First-principles data

| crystal | space group | system | functional | remark | result | measured |
|---|---|---|---|---|---|---|
| MnPt7 intermetallic | I4/mmm | - | AM05 | - | electronic density of states near the Fermi level (within about 0.2 eV) 1.149 states/eV per atom; spin polarisation of the electronic states near the Fermi level 22.79 %; maximum local spin moment 3.560 μB | - |
| WSe3O12 | C2 | +1% uniaxial strain along [001] | PET-MAD-S 1.6 (machine-learned potential) | - | E_strain 0.760 meV/atom; tension-positive uniaxial stress 2.555 GPa | - |
| scandium indium aluminum nitride (Sc3InAlN5) | R3m | under 6 GPa | PET-MAD-S 1.6 (machine-learned potential) | - | mean atomic volume 11 Å^3/atom | - |
| CaSiSeO6 | P312 | - | WC | doubtful: it includes the strain energy of another functional's geometry | ΔH_f -2.0 eV/atom | - |
| V6WPd intermetallic | I4/mmm | - | PBEsol | - | mean atomic volume 13 Å^3/atom | - |
| Si9C7 | P3m1 | under 4 GPa | rSCAN | - | electronic density of states near the Fermi level (within about 0.4 eV) 0.189 states/eV per atom | - |
| HfZr2Se3Te2S | Cm | - | rev-vdW-DF2 | - | calculated bandgap energy 0.0 eV | - |
| gadolinium oxide (GdO2) | C2/m | - | HSE06 | - | net magnetization 2.3 μB/atom | - |
| Al2GaP2As | I4mm | - | GFN1-xTB (tight binding) | - | mean atomic volume 17 Å^3/atom | - |
| scandium titanium nitride (Sc2TiN3) | Cmmm | - | HSE12s | - | calculated bandgap energy 0.0 eV | - |
| NbCo2NiSi5 | P3m1 | +1% uniaxial strain along [1-100] | r2SCAN | - | mean lateral strain ε_lat -0.287 % | - |
| NpB2Ge | R-3m | - | LDA | - | electronic density of states near the Fermi level (within about 0.4 eV) 1.647 states/eV per atom; spin polarisation of the electronic states near the Fermi level 69.31 %; maximum local spin moment 3.191 μB | - |
| UPt2Sn intermetallic | P63/mmc | - | LDA | - | electronic density of states near the Fermi level (within about 0.2 eV) 1.570 states/eV per atom; spin polarisation of the electronic states near the Fermi level 37.67 %; maximum local spin moment 0.936 μB | - |
| stannite-type CZGeS | - | strained +1.5% in shear between [001] and [100] | HSE06 | - | calculated bandgap energy 1.7 eV | unstrained Cu2ZnGeS4 (stannite, I-42m): band gap 2.25 eV (300 K, direct) |
| HfTi2PdNi3P4 | Pm | under biaxial strain of -2% in the (001) plane | SCAN | - | electronic density of states near the Fermi level (within about 0.4 eV) 0.323 states/eV per atom | - |
| Mg2Pd5Ag3Au2 | Cm | - | r2SCAN | - | mean atomic volume 16 Å^3/atom | - |